First-principles data

Task: estimate the PBEsol result for a free-standing 2D crystal of Sb2 Se1 Te2.
Answer: mean 2D Young's modulus 64.62 N/m

Q: What does r2SCAN give for Cu3NiO4 [Pmn21]?
A: The net magnetic moment μ is 0.3 Bohr magnetons per atom.

Q: What does PET-OMat-S (machine-learned potential) give for rhombohedral Br1 Cl3 Li4 [R-3m, No. 166] (pressurized to 8 GPa)?
A: The cell volume per atom is 15 Å³/atom.

Q: What does HSE06 give for RbKH4N2 [Pm] (+1.5% uniaxial strain along [100])?
A: The calculated min. direct gap is 3.735 eV.